{"compound": "InSc₃N₄", "space_group": "#12", "system": "+2.25% biaxial strain in (001), no Poisson relaxation", "method": "DFT (PBE)", "static dielectric constant": 67.8}
{"compound": "Na2CrV2O8", "space_group": "Pba2", "method": "r2SCAN meta-GGA", "largest spin moment on one atom [μB]": 1.920}
{"compound": "Pb4Zn2SeTe5", "space_group": "Pm", "system": "+0.5% uniaxial strain along [100]", "method": "DFT (PBE)", "remark": "doubtful", "mean electron effective mass [m_e]": 0.34}
{"compound": "SrPb₂P₂O₈", "space_group": "#166", "method": "DFT (PBEsol)", "remark": "doubtful", "hole mass (harmonic mean over directions) [m_e]": 2.400}
{"compound": "h-BN", "space_group": "P63/mmc", "system": "-3% biaxial strain in the (0001) plane", "method": "DFT-LDA", "mean electron effective mass [m_e]": 0.51}
{"compound": "Cu2HOI", "space_group": "Pnma", "method": "r2SCAN meta-GGA", "theoretical smallest direct gap [eV]": 1.040}
{"compound": "Zn₄SnS₃Se₂", "space_group": "#160", "method": "PET-MAD-S 1.6+D3(BJ) (machine-learned potential)", "lowest optical phonon at the zone centre (negative if imaginary) [cm⁻¹]": 20.45}
{"compound": "GeSi5", "space_group": "I-4m2", "system": "-1.5% biaxial strain in the (001) plane", "method": "SevenNet-0 (machine-learned potential)", "volume [Å³/atom]": 20.6}
{"compound": "CrLaKO₄", "space_group": "#107", "method": "DFT (PBE)", "largest spin moment on one atom [μB]": 1.570}
{"compound": "TiSnS4", "system": "sheet, -1% biaxial strain in its plane", "method": "DFT (PBEsol)", "work function [eV]": 6.52}
{"compound": "AuNaCs₂Cl₆", "space_group": "#139", "system": "at p = 6 GPa", "method": "DFT (PBE)", "change in volume [%]": -21.91}
{"compound": "MnTe", "space_group": "Cmcm", "system": "+2.4% uniaxial strain along [010]", "method": "DFT (PBEsol)", "net magnetic moment [μB/atom]": 0.00}
{"compound": "weberite-type AlNiNa₂F₇", "system": "[100], [001] shear strain component = +2.4%", "expt.": "unstrained AlNiNa2F7 (Imma): saturation moment per atom 0.0136 μB (spontaneous moment, extrapolated to 0 K, magnetisation)", "method": "HSE06 hybrid DFT", "net magnetic moment [μB/atom]": 0.18}
{"compound": "K₄Cl₃Br", "space_group": "#166", "system": "+3% isotropic strain within the (0001) plane", "method": "HSE06 hybrid DFT", "theoretical smallest direct gap [eV]": 5.920}
{"compound": "NbGaC₂", "space_group": "#186", "system": "+1.5% isotropic strain within the (112̄0) plane", "method": "DFT (PBEsol)", "lowest optical phonon at the zone centre (negative if imaginary) [cm⁻¹]": 79.77}
{"compound": "Te-I", "method": "PBE+D3", "lowest optical phonon at the zone centre (negative if imaginary) [cm⁻¹]": 79.81}
{"compound": "double perovskite RuLa₂LiO₆", "system": "-1.5% isotropic strain within the (100) plane", "method": "DFT (PBE)", "remark": "not the ground state", "longest distance from Ru to its first shell of neighbours [Å]": 1.972, "strain normal to the (100) plane [%]": 1.101}
{"compound": "Sn₂TiS₆", "system": "isolated sheet", "method": "revTPSS", "theoretical band gap [eV]": 0.69}
{"compound": "Sn₂Ag₃Au₃", "space_group": "#25", "method": "WC", "density of states within about 0.2 eV of the Fermi level [states/eV per atom]": 0.309}
{"compound": "CuS", "space_group": "#131", "system": "at p = 5 GPa", "method": "PBE+D3(BJ)", "density of states within about 0.2 eV of the Fermi level [states/eV per atom]": 0.381, "mean Fermi velocity [10⁵ m/s]": 6.335}
{"compound": "GaLuPAs", "space_group": "#25", "method": "DFT (PBE)", "volume [Å³/atom]": 26.8}
{"compound": "Al₂Nb₃Hf₃C₄", "space_group": "#156", "system": "at p = 6 GPa", "method": "DFT (PBEsol)", "volume [Å³/atom]": 13.6}
{"compound": "zinc-blende ZnS", "space_group": "#216", "system": "under uniaxial strain of -0.5% in the [110] direction", "method": "PET-MAD-S 1.6 (machine-learned potential)", "energy relative to the unstrained cell [meV/atom]": 0.136, "uniaxial stress, positive in tension [GPa]": -0.460}
{"compound": "Pb₂TiZr", "space_group": "#51", "system": "under uniaxial strain of +2% in the [100] direction", "method": "DFT-LDA", "longest distance from Ti to its first shell of neighbours [Å]": 3.338, "mean transverse strain [%]": -0.771}
{"compound": "NbTaLa₂O₈", "space_group": "#3", "method": "MACE-MPA-0+D3(BJ) (machine-learned potential)", "lowest optical phonon at the zone centre (negative if imaginary) [cm⁻¹]": 101.3}
{"compound": "perovskite CaCsCl₃", "system": "+1.5% isotropic strain within the (110) plane", "method": "r2SCAN+rVV10", "energy relative to the unstrained cell [meV/atom]": 2.316, "mean in-plane stress, positive in tension [GPa]": 0.782}
{"compound": "Pt₃CaSrO₈", "space_group": "#160", "system": "under uniaxial strain of -2.4% in the [112̄0] direction", "method": "PET-OMAD-S (machine-learned potential)", "energy relative to the unstrained cell [meV/atom]": 3.444, "uniaxial stress, positive in tension [GPa]": -3.339}
{"compound": "VSnSe4", "space_group": "P2/m", "system": "-4.5% uniaxial strain along [010]", "method": "PBE+rVV10L", "density of states within about 0.4 eV of the Fermi level [states/eV per atom]": 0.520, "largest spin moment on one atom [μB]": 0.991}
{"compound": "Fe", "space_group": "Im-3m", "system": "started as bcc", "expt.": "shear modulus 82 GPa (α bcc), Young's modulus 210 GPa (99% Fe), C11 233.1 GPa (α, single crystal, 300 K, adiabatic), C12 146.5 GPa (bcc), C44 112 GPa (bcc, single crystal, 298 K)", "method": "MACE-MPA-0 (machine-learned potential)", "shear modulus (Hill average) [GPa]": 98.90, "Young's modulus (Hill average) [GPa]": 255.5, "elastic constant C11 [GPa]": 292.3, "elastic constant C12 [GPa]": 160.6, "elastic constant C44 [GPa]": 129.8}
{"compound": "NiCo₄Si₁₀", "space_group": "#87", "method": "DFT (PBEsol)", "lattice constant a [Å]": 8.403, "lattice constant c [Å]": 5.324, "density [g/cm³]": 5.082, "mean distance to the nearest neighbour [Å]": 2.296}
{"compound": "Bi₂Se₂Te", "system": "isolated sheet", "method": "DFT (PBEsol)", "electron affinity [eV]": 4.82}
{"compound": "Mg₂AsI", "space_group": "#160", "method": "PBE+D3(BJ)", "remark": "doubtful", "hole mass (harmonic mean over directions) [m_e]": 0.344}